First-principles data

Compound	Space group	Theory	Remark	Magnetic moment per atom [μB per atom]
Al4CrO5(OH)5	Pnma, #62	r2SCAN+rVV10	the magnetic order is undecided	0.00